Computed values

crystal  space group  theory  result
GaAlLi2Se4  I-4  HSE06  ρ 3.802 g/cm3; mean nearest-neighbor separation 2.436 Å; lattice parameter a 5.868 Å; c 10.82 Å; average of the 4 shortest interatomic distances from the Li site 2.551 Å
Tl2PdS2  Cmc21  r2SCAN  ρ 7.749 g/cm3; mean nearest-neighbor separation 2.661 Å; lattice parameter a 3.558 Å; unit-cell edge length b 11.86 Å; c 11.77 Å; d_avg (Tl site to first-shell neighbours) 3.554 Å